DFT results

TiRuRhZn (space group F-43m), (110) surface, 6.4 Å film / r2SCAN / mean nearest-neighbour (NN) spacing: 2.523 Å / film thickness (nucleus to nucleus): 4.676 Å / minimum interatomic distance: 2.491 Å
Y2Pd2Au (space group #127), (100) facet, t_film = 7.4 Å / r2SCAN / mean nearest-neighbour (NN) spacing: 2.797 Å / film thickness (nucleus to nucleus): 6.195 Å / minimum interatomic distance: 2.739 Å